First-principles data

r2SCAN run on AlNbO3 (P-6m2) finished: mean linear thermal expansion at 300 K in the full quasi-harmonic approximation by r2SCAN = 5.0 10⁻⁶/K, ratio of the lattice thermal conductivity to the linear expansion at 300 K in r2SCAN = 9.23 MW/m
r2SCAN run on MgMnNi₄Ge₂ (Fd3̄m, #227) finished: mean linear thermal expansion at 300 K in the full quasi-harmonic approximation by r2SCAN = 19.8 10⁻⁶/K, share of the positive part of the expansion at 300 K that modes with a negative Grüneisen parameter cancel, by r2SCAN = 0.00 %
r2SCAN run on MnGeO4 (Cmmm) finished: mean linear thermal expansion at 300 K in the full quasi-harmonic approximation by r2SCAN = 5.4 10⁻⁶/K, share of the positive part of the expansion at 300 K that modes with a negative Grüneisen parameter cancel, by r2SCAN = 0.00 %, ratio of the lattice thermal conductivity to the linear expansion at 300 K in r2SCAN = 8.54 MW/m
r2SCAN run on calcium orthovanadate (C2/c, #15) finished: mean linear thermal expansion at 300 K in the full quasi-harmonic approximation by r2SCAN = 13.4 10⁻⁶/K, share of the positive part of the expansion at 300 K that modes with a negative Grüneisen parameter cancel, by r2SCAN = 2 % [lab value: Ca3V2O8 (II, trigonal, R3c): linear thermal expansion coefficient = 12.9 10⁻⁶/K (along a, 293 K)]
r2SCAN run on Ru₉Pd₇As₄₈ (R3̄, #148) finished: mean linear thermal expansion at 300 K in the full quasi-harmonic approximation by r2SCAN = 7.9 10⁻⁶/K, share of the positive part of the expansion at 300 K that modes with a negative Grüneisen parameter cancel, by r2SCAN = 0.00 %
r2SCAN run on beta-iron monoboride finished: mean linear thermal expansion at 300 K in the full quasi-harmonic approximation by r2SCAN = 7.6 10⁻⁶/K, share of the positive part of the expansion at 300 K that modes with a negative Grüneisen parameter cancel, by r2SCAN = 0.00 % [lab value: linear thermal expansion coefficient = 9.5 10⁻⁶/K (approximate, up to about 100 C)]
r2SCAN run on Mg₂Cu₃Zn (P6₃/mmc, #194) finished: mean linear thermal expansion at 300 K in the full quasi-harmonic approximation by r2SCAN = 18.0 10⁻⁶/K, share of the positive part of the expansion at 300 K that modes with a negative Grüneisen parameter cancel, by r2SCAN = 0.00 %
r2SCAN run on orthorhombic copper germanide finished: mean linear thermal expansion at 300 K in the full quasi-harmonic approximation by r2SCAN = 22.0 10⁻⁶/K, share of the positive part of the expansion at 300 K that modes with a negative Grüneisen parameter cancel, by r2SCAN = 0.00 %, product of Young's modulus and the square of r2SCAN's mean linear expansion at 300 K = 50.9 J/(m³ K²)